DFT results

N4 Y5 Zr1 (C2/m); isotropic Eliashberg theory in r²SCAN; superconducting critical temperature T$_c$ from the isotropic Eliashberg equations: 0.0 K
BaZnIn (C2/m); isotropic Eliashberg theory in r²SCAN; superconducting critical temperature T$_c$ from the isotropic Eliashberg equations: 5.1 K
Ge3 La1 Mo1 (P6$_3$/mmc); isotropic Eliashberg theory in r²SCAN; superconducting critical temperature T$_c$ from the isotropic Eliashberg equations: 4.6 K
O1 Sb1 Sc2 (Pmmn); isotropic Eliashberg theory in PBEsol (remark: relaxed again into space group P4/nmm); superconducting critical temperature T$_c$ from the isotropic Eliashberg equations: 0.1 K
Hf3 O1 Zr1 (Cm); isotropic Eliashberg theory in r²SCAN; superconducting critical temperature T$_c$ from the isotropic Eliashberg equations: 0.6 K
Al5 Cu1 (P4/mmm); isotropic Eliashberg theory in r²SCAN; superconducting critical temperature T$_c$ from the isotropic Eliashberg equations: 0.3 K
Cu1 O1 Zr3 (Cmcm); isotropic Eliashberg theory in r²SCAN; superconducting critical temperature T$_c$ from the isotropic Eliashberg equations: 4.4 K
Co1 Nd1 Si2 (Cmcm); isotropic Eliashberg theory in r²SCAN; superconducting critical temperature T$_c$ from the isotropic Eliashberg equations: 2.4 K
Co1 Ni1 Si4 (R$\bar{3}$m); isotropic Eliashberg theory in r²SCAN; superconducting critical temperature T$_c$ from the isotropic Eliashberg equations: 0.0 K
LaZn2 (Imma); isotropic Eliashberg theory in PBEsol; superconducting critical temperature T$_c$ from the isotropic Eliashberg equations: 3.9 K
La1 Nb1 Si3 (I4mm); isotropic Eliashberg theory in PBEsol; superconducting critical temperature T$_c$ from the isotropic Eliashberg equations: 4.8 K
In3 S4 (Fd$\bar{3}$m); isotropic Eliashberg theory in PBEsol; superconducting critical temperature T$_c$ from the isotropic Eliashberg equations: 9.8 K
In1 Tc1 (I4/mmm); isotropic Eliashberg theory in r²SCAN; superconducting critical temperature T$_c$ from the isotropic Eliashberg equations: 0.0 K
CoAl5 (I4/mcm); isotropic Eliashberg theory in r²SCAN; superconducting critical temperature T$_c$ from the isotropic Eliashberg equations: 0.0 K
C3 Mo2 Zr2 (R$\bar{3}$m); isotropic Eliashberg theory in r²SCAN; superconducting critical temperature T$_c$ from the isotropic Eliashberg equations: 7.8 K
B1 C1 Sc1 (Cmcm); isotropic Eliashberg theory in r²SCAN; superconducting critical temperature T$_c$ from the isotropic Eliashberg equations: 0.0 K
Ca1 In1 Rh1 (Pnma); isotropic Eliashberg theory in r²SCAN; superconducting critical temperature T$_c$ from the isotropic Eliashberg equations: 0.0 K
Ag3 S4 Si1 (I$\bar{4}$2m); isotropic Eliashberg theory in PBEsol; superconducting critical temperature T$_c$ from the isotropic Eliashberg equations: 3.5 K
Ni2 Pd1 Zr2 (P4/mbm); isotropic Eliashberg theory in r²SCAN; superconducting critical temperature T$_c$ from the isotropic Eliashberg equations: 0.3 K
Ba2 Ge3 Zn6 (P$\bar{6}$2m); isotropic Eliashberg theory in PBEsol; superconducting critical temperature T$_c$ from the isotropic Eliashberg equations: 0.9 K
Ag5 Cd5 La2 (Pmmm); isotropic Eliashberg theory in r²SCAN; superconducting critical temperature T$_c$ from the isotropic Eliashberg equations: 0.5 K
MgNi6ZnN2 (Fm-3m); isotropic Eliashberg theory in r²SCAN; superconducting critical temperature T$_c$ from the isotropic Eliashberg equations: 11.1 K
Nb1 O1 (Pm$\bar{3}$m); isotropic Eliashberg theory in PBEsol; superconducting critical temperature T$_c$ from the isotropic Eliashberg equations: 1.4 K [measured: superconducting temperature = 1.25 K (NaCl structure)]
Al3 Au8 La3 (Immm); isotropic Eliashberg theory in r²SCAN; superconducting critical temperature T$_c$ from the isotropic Eliashberg equations: 0.8 K